DFT results

Task: estimate the r2SCAN result for Ge (Fd-3m) with Cd on 0.781% of the Ge sites (3.4×10²⁰ cm⁻³) (periodic array of neutral dopants, at the undoped r2SCAN lattice, site symmetry -43m) (remark: not checked against measurements).
Answer: average distance from Cd to its nearest neighbors 2.532 angstrom, off-centre displacement of cadmium 0.00 angstrom and mean undoped-host bond length at the substitution site 2.458 angstrom

Q: What does harmonic transition-state theory on optB88-vdW//rev-vdW-DF2 give for the reaction Ru(chd)* → Ru(cyclo[CH2CHCHCHCHCH])* + H* on Al/Ru-terminated RuAl(110) (chd: 1,3-cyclohexadiene) (remark: the same calculation in rev-vdW-DF2 missed its lab check on barriers; the barrier may be too low, as DFT didn't follow the whole path)?
A: The log10 of the rate constant of the forward reaction in s⁻¹ at 200 °C is 8.8, the log10 of the rate constant of the forward reaction in s⁻¹ at 300 °C is 9.5 and the log10 of the rate constant of the forward reaction in s⁻¹ at 400 °C is 10.1.

Task: estimate the HSE06 on r2SCAN geometries result for GaAlAs2:C (P-4m2, 12.5% of Ga sites, [C] = 1.4×10²¹ cm⁻³) (ordered alloy supercell, periodic charge-neutral doping, pristine r2SCAN lattice constants, SOC not included) (remark: not checked against measurements; its carriers are neither clearly free nor bound).
Answer: change in VBM energy due to doping, with the host atom cores as reference -0.012 eV, valence-band-edge spectral weight after doping 93 % and C share of the VB edge 1.1 %

Q: What does r2SCAN+rVV10 give for the etch step (*Ge)(*GeH)2GeI + I2(g) → (*Ge)(*GeH)GeI2 + *GeHI (I2 breaking the Ge-Ge chain bond) on Ge(110), with one H on each top Ge atom (1.36 nm² cell) (remark: not checked against measurements; a ligand bridges two atoms, which the equation doesn't show; other bonds change too)?
A: The reaction energy referenced to the separated reactants is 0.90 eV.

Q: What does r2SCAN give for O_i near the a-Al2O3/a-InGa3Zn2O8 interface (1.9 Å into the amorphous InGa3Zn2O8 from interface 1, bonded to 2 Ga + 1 Zn at charge +1, bonded to 1 Ga + 1 In + 1 Zn at charge -2) (remark: one site in one model; includes a wider rearrangement of the stack; the defect moves or rebonds away from this site; not converged with the cell's size; its depth differs with its charge; the same calculation in HSE06 missed its lab check)?
A: The effective correlation energy U (negative for negative-U behavior), charge state -1 is -0.93 eV.

Task: estimate the r2SCAN result for diffusion of the pair of substitutional C and a vacancy on Si sites along the (011) twin boundary in MnP-type NiSi (remark: not checked against measurements).
Answer: diffusion barrier along [100] 1.49 eV, diffusion barrier along [01-1] 1.39 eV, minimum migration barrier over directions, relative to the bulk value 0.55 eV and migration barrier in the easiest direction minus the bulk's, plus the segregation energy -0.17 eV

Q: What does r2SCAN+rVV10 give for ZrO2 (orthorhombic, Pca21, polar) with 3.12% of the anions replaced by S (Zr32O62S2 cell at zero stress, coherent polarization reversal via the tetragonal structure) (remark: the tetragonal structure is distorted)?
A: The transition-state cell volume normalised by the number of cation sites is 35.04 Å^3 and the calculated VBM–CBM gap (at the transition state) is 2.70 eV.

Task: estimate the harmonic transition-state theory on RPBE//rev-vdW-DF2 result for the reaction (MeCp)* → cyclo[C(CH3)CHCCHCH]* + H* on Al-terminated D023-ZrAl3(110).
Answer: log10 of the rate constant of the forward reaction in s⁻¹ at 200 °C 0.0, log10 of the rate constant of the forward reaction in s⁻¹ at 300 °C 2.2, log10 of the rate constant of the forward reaction in s⁻¹ at 400 °C 3.8 and log10 of the site-normalized backward rate constant in s⁻¹ at unit coverages, 300 °C 3.7

Task: estimate the PBEsol on HSE06 geometries result for zirconium incorporated on the aluminum sublattice next to oxygen incorporated on the nitrogen sublattice in AlN (charge 0, spin 1, about Cs symmetry, nucleus: Zr with 4 N at 2.10 to 2.69 Å and 1 O at 2.21 Å, part of the defect and with the most spin) (remark: the ground state is unsure).
Answer: local spin population from Voronoi analysis 0.958 electrons

Task: estimate the optB86b-vdW on r2SCAN geometries result for Fe migration by the vacancy mechanism in MoC in P-6m2 (on C's site, paired with a vacancy of C) (remark: not checked against measurements).
Answer: binding energy of the solute–vacancy pair (positive values mean binding) 0.35 eV

Q: What does r2SCAN give for centrosymmetric orthorhombic (Pbcn) Hf0.5Zr0.5O2 with Sc dopants on 12.5% and W dopants on 6.25% of the metal sites (unstressed, disorder represented by a single Hf13Zr13Sc4W2O64 quasirandom cell) (remark: not checked against measurements)?
A: The shortest pseudocubic lattice parameter is 4.918 angstrom, the bpc (apc ≤ bpc ≤ cpc) is 5.217 angstrom and the length of the longest pseudocubic cell edge is 5.733 angstrom.

Q: What does r2SCAN give for lanthanum incorporated on the aluminum sublattice next to germanium incorporated on the aluminum sublattice in corundum (Al2O3) (lowest-energy configuration for each charge state) (remark: not checked against measurements)?
A: The P_min (q = -1, EF at VBM), lowest principal value of the elastic dipole tensor Pij (P > 0 for expansion) is 22.9 eV, the elastic dipole tensor, middle principal component, q = -1, EF at VBM, positive if the defect expands the lattice is 57.2 eV and the maximum principal elastic dipole, charge -1, EF − E_VBM = 0 (positive for expansion) is 61.8 eV.

Task: estimate the RPBE//rev-vdW-DF2 result for the balanced reaction W(CH3)6(g) + 12 N2O(g) ⟶ W(s) + 12 N2(g) + 9 H2(g) + 6 CO2(g) (remark: this method missed its lab check, putting depositions too far uphill).
Answer: reaction energy (electronic) -28.76 eV, reaction free energy at 200 °C with each gas at 1 bar -39.40 eV, reaction free energy at 300 °C with each gas at 1 bar -41.20 eV and reaction free energy at 400 °C with each gas at 1 bar -43.04 eV

Task: estimate the HSE06 result for a Hf atom (bonded to 5 O at 1.98 to 2.26 Å and 1 Hf at 3.23 Å; 1.8 Å from the defect's centre; 1.6 Å into the monoclinic HfO2 from the interface) at an O vacancy (charge 0; 0.8 Å into the monoclinic HfO2 from the interface) in a stack of (001)-oriented monoclinic HfO2 on amorphous SiO2 (remark: one small model of the interface).
Answer: ground-state intrinsic atomic orbital (IAO) charge on the hafnium atom 1.24 e

Q: What does r2SCAN+rVV10 give for the reaction Si(tfac)4* + 4 H* (on O) → Si vacancy holding 4 H + Si(tfac)4(g) (tfac = trifluoroacetylacetonate) at a top Si atom (originally bonded to 4 O) on amorphous SiO2 presenting 1.4 free OH per nm² (1.45 nm² supercell) (remark: not checked against measurements; a state may be metastable; another Si also takes a fifth neighbour, which the equation doesn't show; crowded by its periodic images; one patch of a glass that a learned potential made; the site is in a strained three-membered ring; the surface is metastable, as it has a lower form)?
A: The desorption energy of the volatile etch product is 2.50 eV.

Q: What does r2SCAN give for decohesion at a (100) layer of interstitial boron atoms in cubic TiN in Fm-3m, no. 225 (B sheet, 2.79 per nm² or 1 per 4 primitive cells of the plane, charge-balanced cell, cut between atomic planes 2.12 Å apart, Ti and N outermost on either side, post-cleavage relaxed surface with B)?
A: The work function Φ (of the face with B) is 4.93 eV.